Computed values

According to PBEsol, monoclinic Mo$_{6}$MnFeAl$_{4}$C$_{4}$ [Cm, #8] (ε_[010] = +2.4%, uniaxial) has a magnetic moment of 0.1 Bohr magnetons per atom. According to PBEsol, tetragonal MgLa$_{2}$Li$_{3}$Al$_{4}$ [P$\bar{4}$m2, #115] (in the MgLa$_{2}$Zn$_{3}$Al$_{4}$ lattice) has an incompressibility of 61 GPa. At the GFN1-xTB (tight binding) level, rhombohedral SnSi$_{5}$C$_{6}$ [R3, #146] (ε_[0001] = -1%, uniaxial) shows a mean atomic volume of 11 Å^3/atom. At the SCAN0 level, tetragonal Ag$_{2}$Bi$_{2}$ZrO$_{4}$Se$_{2}$ [I4/mmm, #139] shows a computed VBM–CBM gap of 2.2 eV. At the HSE12 level, orthorhombic La$_{2}$NiSb [Pnma, #62] shows a mean atomic volume of 28 Å^3/atom. At the r²SCAN level, triclinic zinc pyroarsenate [P$\bar{1}$, #2] shows a theoretical density of 4.934 g cm⁻³, an average nearest-neighbor distance of 1.742 Å, a lattice parameter a of 4.831 Å, a lattice constant b of 5.490 Å, a unit cell dimension c of 10.62 Å and a mean first-shell distance at the Zn site of 2.086 Å. At the r2SCAN+D3(BJ) level, C16H10HgN4O2 [P-1] shows a conduction-band effective mass of 1.03 mₑ. At the PBE+U level, monoclinic Li$_{2}$MnAs$_{2}$O$_{7}$ [C2/c, #15] shows an E$_{f}$ of -2.0 eV/atom. According to HSE06, orthorhombic La$_{2}$NiAs [Pnma, #62] has a mean atomic volume of 25 Å^3/atom. According to r²SCAN, orthorhombic Mo$_{3}$Ir$_{4}$Co [Cmm2, #35] has an E$_{f}$ of -0.1 eV/atom. According to PBEsol, tetragonal MnAu [P4/mmm, #123] (in the MnPd lattice) (remark: doubtful) has a MCA energy (positive for easy-axis anisotropy) of -0.782 meV per atom and a uniaxial magnetocrystalline anisotropy constant K$_{u}$ (positive for easy axis) of -8.989 MJ/m³. At the r²SCAN level, orthorhombic ordered TiSi$_{0.5}$Ge$_{0.5}$ [Pmc2$_{1}$, #26] shows an electronic density of states near the Fermi level (within about 0.2 eV) of 0.275 states/eV per atom. At the HSE06 level, tetragonal BeCdSi$_{2}$As$_{4}$ [I$\bar{4}$, #82] (remark: without LO-TO splitting) shows a top zone-centre optical mode of 483 1/cm. According to PBEsol, Y6ScInN8 [P2/m] (+1.6% uniaxial strain along [100]) has a conduction-band effective mass of 0.21 mₑ. According to PET-OMAD-S (machine-learned potential), rhombohedral Ba$_{2}$TlVO$_{6}$ [R$\bar{3}$, #148] (remark: doubtful: the cell is unstable against strain in DFT) has an incompressibility of 135 GPa. According to PBEsol, 3R-CuCNS (ε_[11$\bar{2}$0] = +0.8%, uniaxial) has a directionally averaged hole effective mass (harmonic mean) of 0.643 mₑ, a total energy per atom referenced to zero strain of 0.095 meV per atom and an applied uniaxial stress (σ > 0 for tension) of 0.307 GPa. At the LDA level, BeSc2SiN4 [I-42m] (on the lattice of BeAl2SiN4) shows a conduction-band effective mass of 0.43 mₑ. According to r²SCAN, hexagonal VGaO$_{3}$ [P6$_{3}$/mmc, #194] has a magnetic moment of 0.4 Bohr magnetons per atom. At the PET-OMAD-S (machine-learned potential) level, orthorhombic ordered In$_{0.875}$Al$_{0.125}$Sb [Pmm2, #25] (ε_[001] = -4.5%, uniaxial) shows a total energy per atom referenced to zero strain of 11.42 meV per atom and an applied uniaxial stress (σ > 0 for tension) of -2.471 GPa. According to PBE0, rhombohedral Sn$_{2}$GeS$_{6}$ [R$\bar{3}$, #148] has a computed E$_{g}$ (direct) of 2.930 eV. At the LDA level, cubic In$_{2}$Ge [Fm$\bar{3}$m, #225] (remark: doubtful) shows an electronic density of states near the Fermi level (within about 0.2 eV) of 0.242 states/eV per atom. According to HSE06, BaFeTeO6 [P312] has a mean atomic volume of 14 Å^3/atom. According to PBEsol, hexagonal MgZrPd$_{2}$ [P6$_{3}$/mmc, #194] has a mean atomic volume of 18 Å^3/atom. At the PET-MAD-S 1.6 (machine-learned potential) level, tetragonal Pd$_{5}$Ag$_{2}$As [I4/mmm, #139] (remark: doubtful: it relaxed to a cell whose proportions differ from the given one's by over 8%) shows an E$_{f}$ of -0.2 eV/atom. At the SCAN+rVV10 level, FeSn2 [I4/mcm] shows a magnetic moment of 0.6 Bohr magnetons per atom. According to rev-vdW-DF2, tetragonal nickel oxide [I4/m, #87] has an electronic density of states near the Fermi level (within about 0.2 eV) of 0.815 states/eV per atom. According to r²SCAN, triclinic MgGaInSe$_{2}$STe [P1, #1] has an E$_{f}$ of -0.9 eV/atom. At the r²SCAN level, Y2TaNbSn2 [P-4m2] (+3% shear strain between [110] and [001]) shows an average nearest-neighbor distance of 2.965 Å, a minimum distance from Ta to its nearest neighbors of 2.922 Å and a maximum distance from Ta to its first-shell neighbors of 3.000 Å. At the HSE06 level, Rh5PtNi4 [P3m1] (remark: doubtful: the cells may be in different spin or electronic states, so their differences needn't come from the stated change) shows an electronic density of states near the Fermi level (within about 0.2 eV) of 0.445 states/eV per atom, a near-E$_{F}$ spin polarization of 4.43 % and a largest on-site spin moment of 1.269 μ_B. According to r²SCAN, trigonal Fe$_{3}$Ni$_{2}$ [P$\bar{3}$m1, #164] has a magnetic moment of 2.1 Bohr magnetons per atom. Measurements on Fe0.6Ni0.4 (alloy, Fm-3m) find a saturation moment per atom of 1.82 μB. At the PBEsol level, orthorhombic FePdNi [Imm2, #44] shows an electronic density of states near the Fermi level (within about 0.2 eV) of 0.729 states/eV per atom, a mean Fermi speed of 3.722 10⁵ m/s, a near-E$_{F}$ spin polarization of -57.05 %, a largest on-site spin moment of 2.854 μ_B and a relative energy vs. the Amm2 polymorph of -6.28 meV per atom. At the MACE-MPA-0 (machine-learned potential) level, monoclinic niobium ditelluride ((010) plane strained biaxially by +3%) shows a total energy per atom referenced to zero strain of 10.08 meV per atom and a mean in-plane stress σ$_{∥}$ (positive = tensile) of 1.697 GPa.